Task: estimate the rev-vdW-DF2 result for Si(CH3)3* on Al/Cu-terminated η2-CuAl(001), Miller indices in the b < c < a setting.
Answer: shortest bond from adsorbate Si to surface Al 2.47 Å and longest C-Si bond length within the adsorbate 1.90 Å